Relaxed structures from a DFT study of these cases:
- a 2-atom Nb cluster on Ru(0001), with a quarter layer of O in hcp hollows (2×2)
- a single Nb adatom on Ru(0001), with a quarter layer of O in hcp hollows (2×2)
- a 3-atom Nb cluster on Ru(0001), with a quarter layer of O in hcp hollows (2×2)

They can include metastable forms and reference structures, such as a clean host or a free molecule. Learned potentials proposed many of the starting structures, and made any amorphous part.

A slab (NbO4Ru64), relaxed in r2SCAN+rVV10 with the first 32 atoms held:
69
Lattice="10.788 0 0 -5.394 9.3427 0 0 0 26" pbc="T T F"
Ru -0.004 1.56 2
Ru 2.693 1.56 2
Ru 5.39 1.56 2
Ru 8.087 1.56 2
Ru -1.353 3.896 2
Ru 1.344 3.896 2
Ru 4.041 3.896 2
Ru 6.738 3.896 2
Ru -2.701 6.231 2
Ru -0.004 6.231 2
Ru 2.693 6.231 2
Ru 5.39 6.231 2
Ru -4.05 8.567 2
Ru -1.353 8.567 2
Ru 1.344 8.567 2
Ru 4.041 8.567 2
Ru 1.344 0.781 4.126
Ru 4.041 0.781 4.126
Ru 6.738 0.781 4.126
Ru 9.435 0.781 4.126
Ru -0.004 3.117 4.126
Ru 2.693 3.117 4.126
Ru 5.39 3.117 4.126
Ru 8.087 3.117 4.126
Ru -1.353 5.453 4.126
Ru 1.344 5.453 4.126
Ru 4.041 5.453 4.126
Ru 6.738 5.453 4.126
Ru -2.701 7.788 4.126
Ru -0.004 7.788 4.126
Ru 2.693 7.788 4.126
Ru 5.39 7.788 4.126
Ru -0.004 1.55 6.221
Ru 5.39 1.56 6.201
Ru -2.709 6.236 6.222
Ru 2.701 6.236 6.221
Ru 2.702 1.555 6.26
Ru 8.079 1.556 6.26
Ru -1.341 3.901 6.265
Ru 1.334 3.902 6.264
Ru 4.05 3.89 6.26
Ru 6.731 3.89 6.26
Ru -0.004 6.218 6.265
Ru 5.39 6.226 6.263
Ru -4.045 8.569 6.263
Ru -1.352 8.576 6.26
Ru 1.344 8.575 6.26
Ru 4.038 8.569 6.262
Ru 1.374 0.769 8.298
Ru 9.405 0.769 8.298
Ru 2.686 3.121 8.288
Ru 8.094 3.121 8.289
Ru 4.067 5.433 8.298
Ru 6.712 5.433 8.298
Ru -2.698 7.82 8.298
Ru -0.004 7.78 8.289
Ru 2.689 7.821 8.298
Ru 5.391 7.788 8.294
Ru 3.955 0.731 8.369
Ru 6.825 0.731 8.368
Ru -0.004 3.039 8.356
Ru 5.39 3.217 8.369
Ru -1.42 5.492 8.356
Ru 1.412 5.491 8.356
O 5.39 1.56 9.463
O -0.01 2.815 10.418
O -1.614 5.606 10.419
O 1.605 5.602 10.418
Nb -0.006 4.674 10.5

A slab (NbO4Ru64), relaxed in r2SCAN+rVV10 with the first 32 atoms held:
69
Lattice="10.788 0 0 -5.394 9.3427 0 0 0 26" pbc="T T F"
Ru -0.004 1.56 2
Ru 2.693 1.56 2
Ru 5.39 1.56 2
Ru 8.087 1.56 2
Ru -1.353 3.896 2
Ru 1.344 3.896 2
Ru 4.041 3.896 2
Ru 6.738 3.896 2
Ru -2.701 6.231 2
Ru -0.004 6.231 2
Ru 2.693 6.231 2
Ru 5.39 6.231 2
Ru -4.05 8.567 2
Ru -1.353 8.567 2
Ru 1.344 8.567 2
Ru 4.041 8.567 2
Ru 1.344 0.781 4.126
Ru 4.041 0.781 4.126
Ru 6.738 0.781 4.126
Ru 9.435 0.781 4.126
Ru -0.004 3.117 4.126
Ru 2.693 3.117 4.126
Ru 5.39 3.117 4.126
Ru 8.087 3.117 4.126
Ru -1.353 5.453 4.126
Ru 1.344 5.453 4.126
Ru 4.041 5.453 4.126
Ru 6.738 5.453 4.126
Ru -2.701 7.788 4.126
Ru -0.004 7.788 4.126
Ru 2.693 7.788 4.126
Ru 5.39 7.788 4.126
Ru 2.7 1.549 6.248
Ru -0.002 1.56 6.247
Ru 5.394 1.563 6.209
Ru 1.341 3.896 6.235
Ru -2.707 6.224 6.214
Ru -0.026 6.222 6.209
Ru 2.704 6.231 6.245
Ru 5.405 6.223 6.25
Ru 4.037 8.571 6.242
Ru 8.081 1.542 6.255
Ru -1.333 3.915 6.264
Ru 4.048 3.894 6.274
Ru 6.724 3.904 6.271
Ru -4.045 8.57 6.274
Ru -1.366 8.58 6.284
Ru 1.356 8.577 6.264
Ru 1.379 0.743 8.306
Ru 9.425 0.781 8.303
Ru -0.041 3.132 8.304
Ru 2.648 3.089 8.35
Ru 8.134 3.09 8.28
Ru 1.306 5.474 8.331
Ru 0.045 7.757 8.281
Ru 2.672 7.833 8.306
Ru 5.358 7.825 8.285
Ru 3.973 0.725 8.363
Ru 6.827 0.727 8.367
Ru 5.422 3.194 8.361
Ru -1.27 5.399 8.366
Ru 6.691 5.397 8.361
Ru 4.114 5.471 8.382
Ru -2.696 7.88 8.368
O 5.405 1.558 9.478
O -2.689 6.239 9.486
O 2.571 3.075 10.439
Nb 2.393 4.875 10.469
O 4.046 5.613 10.474

A slab (NbO4Ru64), relaxed in RPBE with the first 32 atoms held:
69
Lattice="10.788 0 0 -5.394 9.3427 0 0 0 26" pbc="T T F"
Ru -0.004 1.56 2
Ru 2.693 1.56 2
Ru 5.39 1.56 2
Ru 8.087 1.56 2
Ru -1.353 3.896 2
Ru 1.344 3.896 2
Ru 4.041 3.896 2
Ru 6.738 3.896 2
Ru -2.701 6.231 2
Ru -0.004 6.231 2
Ru 2.693 6.231 2
Ru 5.39 6.231 2
Ru -4.05 8.567 2
Ru -1.353 8.567 2
Ru 1.344 8.567 2
Ru 4.041 8.567 2
Ru 1.344 0.781 4.126
Ru 4.041 0.781 4.126
Ru 6.738 0.781 4.126
Ru 9.435 0.781 4.126
Ru -0.004 3.117 4.126
Ru 2.693 3.117 4.126
Ru 5.39 3.117 4.126
Ru 8.087 3.117 4.126
Ru -1.353 5.453 4.126
Ru 1.344 5.453 4.126
Ru 4.041 5.453 4.126
Ru 6.738 5.453 4.126
Ru -2.701 7.788 4.126
Ru -0.004 7.788 4.126
Ru 2.693 7.788 4.126
Ru 5.39 7.788 4.126
Ru 5.39 1.56 6.241
Ru -0.004 1.554 6.273
Ru 2.701 1.557 6.311
Ru 8.078 1.557 6.311
Ru -1.342 3.902 6.32
Ru 1.333 3.902 6.32
Ru 4.048 3.889 6.311
Ru 6.732 3.889 6.311
Ru -2.706 6.234 6.273
Ru -0.004 6.218 6.321
Ru 2.697 6.234 6.273
Ru 5.39 6.226 6.312
Ru -4.045 8.569 6.312
Ru -1.35 8.575 6.311
Ru 1.342 8.575 6.311
Ru 4.037 8.569 6.312
Ru 1.373 0.768 8.39
Ru 9.406 0.768 8.39
Ru 2.689 3.119 8.38
Ru 8.091 3.119 8.38
Ru 4.067 5.434 8.39
Ru 6.712 5.434 8.39
Ru -2.698 7.82 8.39
Ru -0.004 7.783 8.38
Ru 2.69 7.82 8.39
Ru 5.39 7.788 8.388
Ru 3.967 0.738 8.469
Ru 6.813 0.738 8.469
Ru -0.004 3.047 8.477
Ru 5.39 3.203 8.469
Ru -1.413 5.488 8.477
Ru 1.405 5.487 8.477
O 5.39 1.56 9.631
O -0.007 2.802 10.582
O -1.625 5.612 10.582
O 1.617 5.61 10.582
Nb -0.004 4.674 10.66

A slab (NbO4Ru64), relaxed in PBEsol with the first 32 atoms held:
69
Lattice="10.788 0 0 -5.394 9.3427 0 0 0 26" pbc="T T F"
Ru -0.004 1.56 2
Ru 2.693 1.56 2
Ru 5.39 1.56 2
Ru 8.087 1.56 2
Ru -1.353 3.896 2
Ru 1.344 3.896 2
Ru 4.041 3.896 2
Ru 6.738 3.896 2
Ru -2.701 6.231 2
Ru -0.004 6.231 2
Ru 2.693 6.231 2
Ru 5.39 6.231 2
Ru -4.05 8.567 2
Ru -1.353 8.567 2
Ru 1.344 8.567 2
Ru 4.041 8.567 2
Ru 1.344 0.781 4.126
Ru 4.041 0.781 4.126
Ru 6.738 0.781 4.126
Ru 9.435 0.781 4.126
Ru -0.004 3.117 4.126
Ru 2.693 3.117 4.126
Ru 5.39 3.117 4.126
Ru 8.087 3.117 4.126
Ru -1.353 5.453 4.126
Ru 1.344 5.453 4.126
Ru 4.041 5.453 4.126
Ru 6.738 5.453 4.126
Ru -2.701 7.788 4.126
Ru -0.004 7.788 4.126
Ru 2.693 7.788 4.126
Ru 5.39 7.788 4.126
Ru -0.004 1.55 6.218
Ru 2.7 1.557 6.25
Ru 5.39 1.56 6.198
Ru 8.079 1.557 6.25
Ru 4.047 3.89 6.25
Ru 6.732 3.89 6.25
Ru -2.709 6.236 6.218
Ru 2.701 6.236 6.218
Ru -1.351 8.574 6.25
Ru 1.343 8.574 6.25
Ru -1.343 3.901 6.258
Ru 1.335 3.901 6.258
Ru -0.004 6.22 6.258
Ru 5.39 6.227 6.251
Ru -4.046 8.569 6.251
Ru 4.038 8.569 6.251
Ru 1.374 0.767 8.283
Ru 9.406 0.767 8.284
Ru 2.689 3.119 8.278
Ru 8.09 3.119 8.278
Ru 4.068 5.434 8.283
Ru 6.712 5.434 8.284
Ru -2.699 7.821 8.283
Ru -0.004 7.784 8.278
Ru 2.69 7.821 8.284
Ru 5.39 7.788 8.28
Ru 3.962 0.735 8.352
Ru 6.818 0.735 8.352
Ru -0.004 3.038 8.351
Ru 5.39 3.209 8.352
Ru -1.421 5.492 8.351
Ru 1.413 5.492 8.351
O 5.39 1.56 9.45
O -0.01 2.812 10.391
O -1.617 5.609 10.391
O 1.609 5.605 10.39
Nb -0.005 4.675 10.468

A slab (Nb2O4Ru64), relaxed in r2SCAN+rVV10 with the first 32 atoms held:
70
Lattice="10.788 0 0 -5.394 9.3427 0 0 0 26" pbc="T T F"
Ru -0.004 1.56 2
Ru 2.693 1.56 2
Ru 5.39 1.56 2
Ru 8.087 1.56 2
Ru -1.353 3.896 2
Ru 1.344 3.896 2
Ru 4.041 3.896 2
Ru 6.738 3.896 2
Ru -2.701 6.231 2
Ru -0.004 6.231 2
Ru 2.693 6.231 2
Ru 5.39 6.231 2
Ru -4.05 8.567 2
Ru -1.353 8.567 2
Ru 1.344 8.567 2
Ru 4.041 8.567 2
Ru 1.344 0.781 4.126
Ru 4.041 0.781 4.126
Ru 6.738 0.781 4.126
Ru 9.435 0.781 4.126
Ru -0.004 3.117 4.126
Ru 2.693 3.117 4.126
Ru 5.39 3.117 4.126
Ru 8.087 3.117 4.126
Ru -1.353 5.453 4.126
Ru 1.344 5.453 4.126
Ru 4.041 5.453 4.126
Ru 6.738 5.453 4.126
Ru -2.701 7.788 4.126
Ru -0.004 7.788 4.126
Ru 2.693 7.788 4.126
Ru 5.39 7.788 4.126
Ru 2.689 1.548 6.246
Ru -0.016 1.557 6.243
Ru 8.09 1.553 6.233
Ru -1.356 3.9 6.224
Ru 1.351 3.905 6.218
Ru 6.733 3.898 6.221
Ru -2.691 6.221 6.235
Ru 2.691 6.236 6.226
Ru 5.384 6.221 6.24
Ru -4.045 8.569 6.243
Ru 5.394 1.561 6.256
Ru 4.053 3.904 6.276
Ru 0.013 6.217 6.264
Ru -1.361 8.573 6.251
Ru 1.351 8.565 6.263
Ru 4.029 8.555 6.257
Ru 6.735 0.733 8.299
Ru 1.356 0.777 8.3
Ru 4.037 0.764 8.295
Ru 2.666 3.061 8.281
Ru 0.038 3.156 8.345
Ru -1.326 5.471 8.321
Ru -2.702 7.77 8.304
Ru -0.056 7.805 8.289
Ru 5.448 7.797 8.285
Ru 9.417 0.73 8.375
Ru 5.327 3.094 8.353
Ru 8.108 3.085 8.415
Ru 1.261 5.403 8.369
Ru 4.113 5.42 8.365
Ru 6.729 5.54 8.354
Ru 2.676 7.861 8.36
O 2.689 6.225 9.474
O 5.368 3.157 10.45
Nb 6.907 4.107 10.428
O 9.453 0.841 10.484
Nb -1.216 2.639 10.48
O 8.415 3.716 11.586

A slab (Nb2O4Ru64), relaxed in RPBE with the first 32 atoms held:
70
Lattice="10.788 0 0 -5.394 9.3427 0 0 0 26" pbc="T T F"
Ru -0.004 1.56 2
Ru 2.693 1.56 2
Ru 5.39 1.56 2
Ru 8.087 1.56 2
Ru -1.353 3.896 2
Ru 1.344 3.896 2
Ru 4.041 3.896 2
Ru 6.738 3.896 2
Ru -2.701 6.231 2
Ru -0.004 6.231 2
Ru 2.693 6.231 2
Ru 5.39 6.231 2
Ru -4.05 8.567 2
Ru -1.353 8.567 2
Ru 1.344 8.567 2
Ru 4.041 8.567 2
Ru 1.344 0.781 4.126
Ru 4.041 0.781 4.126
Ru 6.738 0.781 4.126
Ru 9.435 0.781 4.126
Ru -0.004 3.117 4.126
Ru 2.693 3.117 4.126
Ru 5.39 3.117 4.126
Ru 8.087 3.117 4.126
Ru -1.353 5.453 4.126
Ru 1.344 5.453 4.126
Ru 4.041 5.453 4.126
Ru 6.738 5.453 4.126
Ru -2.701 7.788 4.126
Ru -0.004 7.788 4.126
Ru 2.693 7.788 4.126
Ru 5.39 7.788 4.126
Ru -0.016 1.557 6.293
Ru 2.689 1.552 6.294
Ru 5.393 1.563 6.309
Ru 8.09 1.556 6.285
Ru -1.359 3.898 6.274
Ru 1.351 3.904 6.265
Ru 4.053 3.905 6.332
Ru 6.734 3.894 6.269
Ru -2.693 6.222 6.283
Ru 0.012 6.217 6.314
Ru 2.691 6.235 6.265
Ru 5.384 6.222 6.289
Ru -4.047 8.569 6.291
Ru -1.359 8.572 6.3
Ru 1.351 8.567 6.316
Ru 4.028 8.557 6.311
Ru 6.733 0.735 8.392
Ru 1.351 0.778 8.392
Ru 4.04 0.765 8.388
Ru 0.033 3.148 8.437
Ru 2.669 3.064 8.374
Ru -1.332 5.469 8.412
Ru 6.727 5.525 8.447
Ru -2.701 7.766 8.396
Ru -0.054 7.803 8.383
Ru 5.444 7.798 8.375
Ru 9.423 0.734 8.49
Ru 5.33 3.098 8.469
Ru 8.105 3.089 8.536
Ru 1.273 5.409 8.467
Ru 4.097 5.432 8.462
Ru 2.675 7.847 8.454
O 2.683 6.226 9.639
Nb -1.199 2.646 10.632
O 5.378 3.154 10.635
Nb 6.909 4.121 10.587
O 9.475 0.845 10.672
O 8.429 3.732 11.76

A slab (Nb2O4Ru64), relaxed in PBEsol with the first 32 atoms held:
70
Lattice="10.788 0 0 -5.394 9.3427 0 0 0 26" pbc="T T F"
Ru -0.004 1.56 2
Ru 2.693 1.56 2
Ru 5.39 1.56 2
Ru 8.087 1.56 2
Ru -1.353 3.896 2
Ru 1.344 3.896 2
Ru 4.041 3.896 2
Ru 6.738 3.896 2
Ru -2.701 6.231 2
Ru -0.004 6.231 2
Ru 2.693 6.231 2
Ru 5.39 6.231 2
Ru -4.05 8.567 2
Ru -1.353 8.567 2
Ru 1.344 8.567 2
Ru 4.041 8.567 2
Ru 1.344 0.781 4.126
Ru 4.041 0.781 4.126
Ru 6.738 0.781 4.126
Ru 9.435 0.781 4.126
Ru -0.004 3.117 4.126
Ru 2.693 3.117 4.126
Ru 5.39 3.117 4.126
Ru 8.087 3.117 4.126
Ru -1.353 5.453 4.126
Ru 1.344 5.453 4.126
Ru 4.041 5.453 4.126
Ru 6.738 5.453 4.126
Ru -2.701 7.788 4.126
Ru -0.004 7.788 4.126
Ru 2.693 7.788 4.126
Ru 5.39 7.788 4.126
Ru -0.017 1.556 6.237
Ru 2.688 1.55 6.237
Ru 5.393 1.562 6.25
Ru 8.09 1.553 6.227
Ru -1.357 3.901 6.216
Ru 1.352 3.904 6.213
Ru 6.732 3.897 6.216
Ru -2.69 6.222 6.228
Ru 2.691 6.236 6.218
Ru 5.384 6.223 6.234
Ru -4.047 8.568 6.235
Ru -1.36 8.573 6.241
Ru 4.052 3.903 6.27
Ru 0.011 6.218 6.255
Ru 1.35 8.566 6.254
Ru 4.03 8.555 6.251
Ru 6.732 0.732 8.287
Ru 1.352 0.779 8.288
Ru 4.039 0.765 8.281
Ru 2.667 3.059 8.273
Ru 5.328 3.094 8.348
Ru 0.039 3.152 8.325
Ru -1.328 5.473 8.311
Ru 6.73 5.54 8.333
Ru -2.7 7.768 8.291
Ru -0.057 7.806 8.277
Ru 5.45 7.8 8.275
Ru 2.675 7.854 8.343
Ru 9.42 0.734 8.369
Ru 8.109 3.088 8.39
Ru 1.269 5.408 8.353
Ru 4.104 5.428 8.351
O 2.686 6.228 9.464
O 5.379 3.152 10.423
Nb 6.916 4.106 10.402
O 9.444 0.85 10.456
Nb -1.223 2.648 10.454
O 8.412 3.714 11.566

A slab (Nb3O4Ru64), relaxed in r2SCAN+rVV10 with the first 32 atoms held:
71
Lattice="10.788 0 0 -5.394 9.3427 0 0 0 26" pbc="T T F"
Ru -0.004 1.56 2
Ru 2.693 1.56 2
Ru 5.39 1.56 2
Ru 8.087 1.56 2
Ru -1.353 3.896 2
Ru 1.344 3.896 2
Ru 4.041 3.896 2
Ru 6.738 3.896 2
Ru -2.701 6.231 2
Ru -0.004 6.231 2
Ru 2.693 6.231 2
Ru 5.39 6.231 2
Ru -4.05 8.567 2
Ru -1.353 8.567 2
Ru 1.344 8.567 2
Ru 4.041 8.567 2
Ru 1.344 0.781 4.126
Ru 4.041 0.781 4.126
Ru 6.738 0.781 4.126
Ru 9.435 0.781 4.126
Ru -0.004 3.117 4.126
Ru 2.693 3.117 4.126
Ru 5.39 3.117 4.126
Ru 8.087 3.117 4.126
Ru -1.353 5.453 4.126
Ru 1.344 5.453 4.126
Ru 4.041 5.453 4.126
Ru 6.738 5.453 4.126
Ru -2.701 7.788 4.126
Ru -0.004 7.788 4.126
Ru 2.693 7.788 4.126
Ru 5.39 7.788 4.126
Ru 8.075 1.548 6.213
Ru -0.011 1.563 6.238
Ru 5.398 1.558 6.248
Ru -1.343 3.9 6.207
Ru 1.34 3.898 6.229
Ru 4.045 3.895 6.241
Ru 6.727 3.898 6.235
Ru 5.386 6.229 6.232
Ru -4.05 8.587 6.224
Ru 1.341 8.559 6.25
Ru 4.038 8.561 6.224
Ru 2.693 1.576 6.255
Ru -2.707 6.237 6.252
Ru -0.004 6.233 6.255
Ru 2.691 6.242 6.271
Ru -1.355 8.562 6.255
Ru 1.361 0.785 8.319
Ru 4.028 0.786 8.305
Ru 6.703 0.788 8.312
Ru 2.698 3.12 8.308
Ru 8.132 3.099 8.324
Ru 1.326 5.415 8.303
Ru 4.034 5.434 8.306
Ru -1.332 5.465 8.304
Ru 6.727 5.521 8.344
Ru -2.703 7.809 8.305
Ru -0.027 7.794 8.295
Ru 5.461 7.782 8.315
Ru 9.381 0.81 8.429
Ru 5.312 3.057 8.366
Ru -0.012 3.158 8.397
Ru 2.634 7.752 8.36
Nb 6.897 3.639 10.403
O 6.764 5.436 10.436
O 2.802 7.672 10.444
Nb 4.415 8.506 10.403
Nb -1.052 2.167 10.55
O -0.349 0.675 11.484
O 8.247 2.846 11.543

A slab (Nb3O4Ru64), relaxed in r2SCAN+rVV10 with the first 32 atoms held:
71
Lattice="10.788 0 0 -5.394 9.3427 0 0 0 26" pbc="T T F"
Ru -0.004 1.56 2
Ru 2.693 1.56 2
Ru 5.39 1.56 2
Ru 8.087 1.56 2
Ru -1.353 3.896 2
Ru 1.344 3.896 2
Ru 4.041 3.896 2
Ru 6.738 3.896 2
Ru -2.701 6.231 2
Ru -0.004 6.231 2
Ru 2.693 6.231 2
Ru 5.39 6.231 2
Ru -4.05 8.567 2
Ru -1.353 8.567 2
Ru 1.344 8.567 2
Ru 4.041 8.567 2
Ru 1.344 0.781 4.126
Ru 4.041 0.781 4.126
Ru 6.738 0.781 4.126
Ru 9.435 0.781 4.126
Ru -0.004 3.117 4.126
Ru 2.693 3.117 4.126
Ru 5.39 3.117 4.126
Ru 8.087 3.117 4.126
Ru -1.353 5.453 4.126
Ru 1.344 5.453 4.126
Ru 4.041 5.453 4.126
Ru 6.738 5.453 4.126
Ru -2.701 7.788 4.126
Ru -0.004 7.788 4.126
Ru 2.693 7.788 4.126
Ru 5.39 7.788 4.126
Ru 5.399 1.549 6.221
Ru 0.007 1.571 6.206
Ru 8.084 1.561 6.227
Ru 4.024 3.908 6.195
Ru 6.744 3.888 6.246
Ru -2.704 6.229 6.241
Ru -0.009 6.229 6.239
Ru 5.393 6.217 6.246
Ru -4.052 8.566 6.245
Ru 4.024 8.558 6.22
Ru 2.702 1.562 6.252
Ru -1.349 3.894 6.272
Ru 1.341 3.898 6.258
Ru 2.683 6.239 6.258
Ru -1.346 8.576 6.26
Ru 1.345 8.583 6.266
Ru 9.537 0.731 8.337
Ru 1.354 0.786 8.296
Ru 4.026 0.793 8.323
Ru 0.013 3.115 8.306
Ru 2.689 3.108 8.3
Ru 5.329 3.166 8.339
Ru -1.354 5.436 8.291
Ru 1.349 5.427 8.292
Ru 4.039 5.456 8.299
Ru 6.732 5.473 8.309
Ru -2.734 7.798 8.287
Ru 2.723 7.779 8.322
Ru 5.377 7.767 8.296
Ru 8.1 3.161 8.394
Ru -0.062 7.729 8.379
Ru 6.728 0.746 8.551
Nb 8.517 1.082 10.439
O -0.282 7.311 10.429
Nb 6.005 2.541 10.485
O 7.918 2.952 10.68
Nb 0.594 8.89 10.732
O 5.08 1.109 11.422
O 2.385 8.931 11.449

A slab (Nb3O4Ru64), relaxed in RPBE with the first 32 atoms held:
71
Lattice="10.788 0 0 -5.394 9.3427 0 0 0 26" pbc="T T F"
Ru -0.004 1.56 2
Ru 2.693 1.56 2
Ru 5.39 1.56 2
Ru 8.087 1.56 2
Ru -1.353 3.896 2
Ru 1.344 3.896 2
Ru 4.041 3.896 2
Ru 6.738 3.896 2
Ru -2.701 6.231 2
Ru -0.004 6.231 2
Ru 2.693 6.231 2
Ru 5.39 6.231 2
Ru -4.05 8.567 2
Ru -1.353 8.567 2
Ru 1.344 8.567 2
Ru 4.041 8.567 2
Ru 1.344 0.781 4.126
Ru 4.041 0.781 4.126
Ru 6.738 0.781 4.126
Ru 9.435 0.781 4.126
Ru -0.004 3.117 4.126
Ru 2.693 3.117 4.126
Ru 5.39 3.117 4.126
Ru 8.087 3.117 4.126
Ru -1.353 5.453 4.126
Ru 1.344 5.453 4.126
Ru 4.041 5.453 4.126
Ru 6.738 5.453 4.126
Ru -2.701 7.788 4.126
Ru -0.004 7.788 4.126
Ru 2.693 7.788 4.126
Ru 5.39 7.788 4.126
Ru 8.081 1.549 6.264
Ru -0.01 1.563 6.286
Ru 2.693 1.573 6.304
Ru 5.401 1.557 6.298
Ru -1.343 3.898 6.255
Ru 1.342 3.898 6.276
Ru 4.048 3.894 6.291
Ru 6.733 3.896 6.287
Ru -2.704 6.235 6.304
Ru -0.004 6.23 6.305
Ru 2.694 6.243 6.328
Ru 5.389 6.228 6.281
Ru -4.049 8.584 6.271
Ru -1.352 8.563 6.305
Ru 1.347 8.558 6.305
Ru 4.041 8.562 6.271
Ru 1.357 0.786 8.408
Ru 4.032 0.784 8.399
Ru 6.707 0.787 8.405
Ru 2.696 3.119 8.4
Ru 8.13 3.103 8.431
Ru 1.327 5.418 8.394
Ru 4.038 5.432 8.397
Ru -1.331 5.466 8.398
Ru -2.7 7.808 8.393
Ru -0.026 7.793 8.387
Ru 5.45 7.784 8.402
Ru 9.391 0.807 8.549
Ru -0.006 3.15 8.503
Ru 5.322 3.064 8.463
Ru 6.727 5.518 8.454
Ru 2.641 7.753 8.474
Nb 6.891 3.649 10.551
O 6.739 5.452 10.609
O 2.811 7.677 10.628
Nb 4.436 8.491 10.556
Nb -1.047 2.165 10.7
O -0.332 0.672 11.658
O 8.248 2.859 11.709

A slab (Nb3O4Ru64), relaxed in PBEsol with the first 32 atoms held:
71
Lattice="10.788 0 0 -5.394 9.3427 0 0 0 26" pbc="T T F"
Ru -0.004 1.56 2
Ru 2.693 1.56 2
Ru 5.39 1.56 2
Ru 8.087 1.56 2
Ru -1.353 3.896 2
Ru 1.344 3.896 2
Ru 4.041 3.896 2
Ru 6.738 3.896 2
Ru -2.701 6.231 2
Ru -0.004 6.231 2
Ru 2.693 6.231 2
Ru 5.39 6.231 2
Ru -4.05 8.567 2
Ru -1.353 8.567 2
Ru 1.344 8.567 2
Ru 4.041 8.567 2
Ru 1.344 0.781 4.126
Ru 4.041 0.781 4.126
Ru 6.738 0.781 4.126
Ru 9.435 0.781 4.126
Ru -0.004 3.117 4.126
Ru 2.693 3.117 4.126
Ru 5.39 3.117 4.126
Ru 8.087 3.117 4.126
Ru -1.353 5.453 4.126
Ru 1.344 5.453 4.126
Ru 4.041 5.453 4.126
Ru 6.738 5.453 4.126
Ru -2.701 7.788 4.126
Ru -0.004 7.788 4.126
Ru 2.693 7.788 4.126
Ru 5.39 7.788 4.126
Ru 8.077 1.547 6.206
Ru -0.005 1.562 6.228
Ru 2.694 1.572 6.246
Ru 5.403 1.556 6.24
Ru -1.34 3.901 6.202
Ru 1.344 3.897 6.224
Ru 4.049 3.896 6.235
Ru 6.732 3.898 6.23
Ru -2.703 6.237 6.245
Ru -0.002 6.231 6.247
Ru 5.39 6.227 6.228
Ru -4.046 8.586 6.218
Ru -1.35 8.563 6.246
Ru 1.345 8.559 6.245
Ru 4.042 8.559 6.218
Ru 2.695 6.241 6.266
Ru 1.361 0.786 8.309
Ru 4.036 0.786 8.292
Ru 6.704 0.79 8.304
Ru 2.703 3.12 8.295
Ru 5.321 3.06 8.345
Ru 8.139 3.095 8.309
Ru 1.332 5.417 8.291
Ru 4.037 5.434 8.298
Ru -1.327 5.465 8.294
Ru 6.734 5.519 8.339
Ru -2.696 7.808 8.291
Ru -0.024 7.793 8.282
Ru 5.466 7.781 8.301
Ru 9.396 0.814 8.394
Ru -0.006 3.151 8.371
Ru 2.64 7.753 8.354
Nb 6.909 3.637 10.38
O 6.766 5.435 10.409
O 2.799 7.696 10.417
Nb 4.415 8.528 10.376
Nb -1.064 2.167 10.524
O -0.358 0.686 11.464
O 8.25 2.854 11.524
